Calculated properties

bare a-Al2O3, top Al atom (originally bonded to 3 O) carrying 3 Cl and 2 NH3 (the surface has 3 H on its O atoms), 1.11 nm² cell by r2SCAN+rVV10 (remark: one patch of a glass that a learned potential made) -> Bader atomic charge of Al 2.53 e, total ligand charge from Bader analysis -2.50 e, outward movement of the Al atom 1.96 Å, shortest aluminum–surface bond length 1.90 Å, remaining surface coordination of the Al atom, ligands excluded 1
α-AlF3(01-12) carrying one AlF3 adspecies, added Al atom (originally bonded to 5 F) carrying 2 NMe3, 1.92 nm² cell by r2SCAN+rVV10 (remark: a state may be metastable) -> Bader atomic charge of Al 2.59 e, total ligand charge from Bader analysis 0.15 e, outward movement of the Al atom 0.75 Å, shortest aluminum–surface bond length 1.81 Å, remaining surface coordination of the Al atom, ligands excluded 2